MPB, on r2SCAN with the gap of HSE06 run on TiGeO3 [No. 148] finished: min. pitch of two adjacent waveguides operating at 633 nm = 762 nm